According to r2SCAN+rVV10 with independent particles and G0W0's gap, where absorption reaches 1 per μm, K2ZnTe2 (Ibam) (gap: G0W0, wavelength: 589, thickness: 500) (remark: by direct transitions alone, 0.33 eV above the indirect gap) has an optical absorption edge taken at α = 1 μm⁻¹ of 3.94 eV. According to r2SCAN+U+rVV10 with independent particles and r2SCAN+U+rVV10's gap, where absorption reaches 1 per μm, CuMnO2 (C2/m) (gap: own, wavelength: 589, thickness: 500) (remark: by direct transitions alone, 0.26 eV above the indirect gap) has an optical absorption edge taken at α = 1 μm⁻¹ of 1.40 eV. At the r2SCAN with independent particles and HSE06's gap, where absorption reaches 1 per μm level, ordered CdTe0.25Se0.75 (Pmm2) (gap: HSE06, wavelength: 589, thickness: 500) shows an optical absorption edge taken at α = 1 μm⁻¹ of 1.45 eV. At the r2SCAN with independent particles and G0W0's gap, where absorption reaches 1 per μm level, rutile GeO2 (P42/mnm) (gap: G0W0, wavelength: 589, thickness: 500) (remark: 0.83 eV above the gap) shows an optical absorption edge taken at α = 1 μm⁻¹ of 5.32 eV. According to r2SCAN with independent particles and HSE06's gap, where absorption reaches 1 per μm, Na3BiO4 (P2/c) (gap: HSE06, wavelength: 589, thickness: 500) (remark: by direct transitions alone, 0.32 eV above the indirect gap) has an optical absorption edge taken at α = 1 μm⁻¹ of 2.90 eV.